DFT results

gas-phase dissociation ZrCpCl⁺ → ZrCl⁺ + Cp / ωB97M-V//ωB97X-D3(BJ) (remark: not checked against measurements) / dissociation energy at 0 K: 5.29 eV
gas-phase reaction Fe(allyl)2 → Fe(allyl) + allyl / a collision-limit estimate on r2SCAN-D4//PBE0-D3(BJ) (remark: not checked against measurements; a ground state's spin is unsure) / upper-bound log10 k(p→∞) at 200 °C, with k in s⁻¹: -17.7 / upper-bound log10 k(p→∞) at 300 °C, with k in s⁻¹: -11.1 / upper-bound log10 k(p→∞) at 400 °C, with k in s⁻¹: -6.5
atomic H adsorbed on Ru(0001) precovered with 1.3 dmpd per nm², 1.59 nm² cell, dmpd: 2,4-dimethylpentadienyl / rev-vdW-DF2 (remark: this method missed its lab check on clean surfaces) / ΔEf (vs. H₂(g)): -0.57 eV
tetragonal Ni₃P / r²SCAN / cell parameter a: 8.868 angstrom / c lattice constant: 4.326 angstrom; vs measured: a = 8.956, c = 4.389 Å (Ni3P type, annealed at 700 C, multiphase sample, XRD)
non-crystalline InGaZnO₄, In atom (neighbours O at 2.05, 2.11, 2.11, 2.21 and 2.38 Å; nearest metal Ga at 3.02 Å; 2.8 Å from the defect) at an O vacancy holding one H (charge 0; as H on metal; the missing O was bonded to 3 In and 1 Zn; nearest metals In at 2.1 Å, Zn at 2.3 Å, In at 2.5 Å, In at 2.8 Å and Ga at 3.0 Å) / HSE06 on r2SCAN geometries (remark: a learned potential made the glass; this form is never the stable one in HSE06) / s-orbital spin population in the atom's PAW sphere: 0.005 electrons / np↑ − np↓ within the atomic PAW sphere: 0.003 electrons / nd↑ − nd↓ in the atom's PAW sphere: 0.000 electrons
vacuum-separated HfO₂ (111) slab containing 8 cation planes and constructed from the cubic structure (space group Fm-3m), symmetry-restricted, without adsorbates / r2SCAN on r2SCAN+rVV10 geometries (remark: not checked against measurements) / energy of the uncleaved crystal above the bulk monoclinic phase (space group P21/c): 233.2 meV per cation
SiH₂(SiH₃)–Br + HF reaction in water (Si–Br cleavage, cluster model of Si following a halogen etch), extra explicit waters: 3, etchant: 1 M, mechanism: associative / ωB97M-V/C-PCM//B3LYP-D4 (remark: this method missed its lab check; rough, as its top isn't a saddle) / Gibbs free energy of activation ΔG‡ at 25 °C for the greatest climb from the reactants or any previously reached minimum: 33.6 kJ/mol / log10 of the reaction rate per bond in 1/s from the Eyring equation at 25 °C with 1 M etchant: 6.9
Al replacing Ti in the TiN(001)/m-HfO₂(010)/TiN(001) stack with 3.7 additional O per square nanometre, electrode termination layer at interface 1, bonded to 5 N and 1 O atoms, sheet density 9.4×10¹³/cm² / r²SCAN (remark: one site in one model; not checked against measurements) / formation energy at the electrode's Fermi level, against fcc Al and hcp Ti: 1.42 eV
Ge(100)-(2×1), with one OH and one H on each dimer, and every OH on the same side of the row, band of the O-H stretch of OH bonded to Ge (2 modes per cell) at the reacting site after the step O-H* + MoO2Cl2 → O-MoO2Cl* + HCl, 1.3 nm² cell / rev-vdW-DF2 (remark: the product may have lower forms) / harmonic vibrational frequency (intensity-weighted average): 3636 1/cm
the reaction CH2CH2I* → CH2CHI* + H* on Ir(111) / harmonic transition-state theory on RPBE//rev-vdW-DF2 / log10 of the rate constant of the forward reaction in s⁻¹ at 200 °C: 0.7 / log10 of the rate constant of the forward reaction in s⁻¹ at 300 °C: 2.9 / log10 of the rate constant of the forward reaction in s⁻¹ at 400 °C: 4.5 / lg(k_rev/s⁻¹) at 300 °C, site-normalised, unit coverages: 3.6
t-HfO₂ (101) slab in vacuum (P42/nmc, 6 cation layers), indexed on a 3.6 × 3.6 × 5.2 Å cell, 1×2 cell, bare, doped with 2 Y for Hf and 1 O vacancy per 89 Å² cell, dopants in the second cation layer / r2SCAN on r2SCAN+rVV10 geometries (remark: not checked against measurements; the doped film is only metastable) / dissolution energy of bixbyite Y₂O₃ with displaced host cations forming monoclinic HfO₂: -0.824 eV per Y / change in E_vac(dopant side) − E_vac(far side) due to doping: -0.37 eV
RuH(PF₃)_ads → RuH_ads + PF₃_ads step on the Ru/Si-terminated surface of CsCl-type RuSi(110) / rev-vdW-DF2 (remark: this method puts whole depositions too far uphill) / ΔEr (each adsorbed species calculated separately): 0.36 eV